Calculated properties

Mo10PSi5 (space group #97), Sb_Si defect (next to 8 Mo and 2 P), 1 in 15 by r2SCAN+SOC (remark: doubtful: it includes the strain energy of another functional's geometry) -> substitutional energy 3.5 eV
AlCTaTi (space group #187), B_C defect, 1 in 8 by PET-OMAD-S (machine-learned potential) -> substitutional energy 1.0 eV
RhSn2 (space group #140), Cd_Sn defect, 1 in 16 by MACE-MPA-0 (machine-learned potential) -> substitutional energy 0.3 eV
Au2Ti (space group #139), W_Ti defect, 1 in 9 by r2SCAN+D3(BJ) -> substitutional energy 3.2 eV
AgInTe2 (space group I-42d), Au substituting for Ag, 1 in 8 by SOGGA -> substitutional energy 0.2 eV
AlCoMn2 (space group #216), Li_Al defect, 1 in 8 by r2SCAN (remark: doubtful) -> substitutional energy 1.7 eV
ScZrRuFe (space group F-43m), Hf substituting for Zr, 1 in 8 by r2SCAN+SOC -> substitutional energy -0.2 eV
BaPtZn3 (space group #107), Ag_Zn defect (5-fold site), 1 in 15 by HSE06 -> substitutional energy 0.0 eV
NiO6PtSr2 (space group #148), Na_Sr defect, 1 in 6 by PBEsol -> substitutional energy 4.1 eV
Cd3HgZn4S8 (space group Pm), In substituting for Cd (site 3 of 3), 1 in 6 by r2SCAN+D3(BJ)+SOC -> substitutional energy 1.0 eV
K2PbSe4Zr (space group #10), P_Se defect (6-fold site), 1 in 16 by PBEsol (remark: doubtful) -> substitutional energy 1.7 eV
IrSn (space group #164), Mg_Sn defect, 1 in 18 by LDA (remark: doubtful: it includes the strain energy of another functional's geometry) -> substitutional energy 0.8 eV
enargite-type copper thiophosphate, Pd_Cu defect (site 1 of 2), 1 in 12 by r2SCAN+rVV10 -> substitutional energy 0.9 eV
zeta′-Au5Sn, Pd_Sn defect, 1 in 4 by LDA (remark: doubtful: it includes the strain energy of another functional's geometry) -> substitutional energy 0.4 eV
ZrNbV2Ge2 (space group P4mm), Hf substituting for Nb, 1 in 4 by mBEEF (remark: doubtful: it includes the strain energy of another functional's geometry) -> substitutional energy -0.4 eV
stannite Cu2HgSnTe4, Cd_Cu defect, 1 in 8 by PET-OMAD-S (machine-learned potential) -> substitutional energy -0.3 eV
HfGeO4 (space group P-421m), Si substituting for Ge, 1 in 4 by HSE06 -> substitutional energy -2.6 eV
SrAu4Sn (space group F-43m), Ba substituting for Sr, 1 in 4 by r2SCAN+D3(BJ) (remark: doubtful: it includes the strain energy of another functional's geometry) -> substitutional energy 0.3 eV
Al6AsN2P3 (space group #8), Ga_Al defect (site 6 of 6), 1 in 18 by LDA (remark: doubtful: it includes the strain energy of another functional's geometry) -> substitutional energy 0.8 eV
NbSe6Zr2, I_Se defect (next to 1 Nb and 2 Zr) in a sheet, 1 in 18 by r2SCAN (remark: doubtful: the cells may differ in a second way, such as a distortion that only some of them made, so their differences needn't come from the stated change) -> substitutional energy 0.3 eV
BRh3Zr (space group #221), Cu_Rh defect, 1 in 24 by PBEsol -> substitutional energy 2.1 eV
Pd3Se4 (space group #141), Te_Se defect, 1 in 16 by PBEsol -> substitutional energy 0.1 eV
BeCd2MgTe4 (space group #1), As_Te defect (site 1 of 4), 1 in 16 by r2SCAN -> substitutional energy 1.7 eV
lithium oxide (space group #225), Sc_Li defect, 1 in 32 by rSCAN (remark: doubtful: it includes the strain energy of another functional's geometry) -> substitutional energy 4.2 eV